Zr(NEtMe)4 adsorbed on bare W(110), molecular adsorption, coverage 0.67 nm⁻² | vdW-DF2 | shortest bond from adsorbate N to surface W 2.42 Å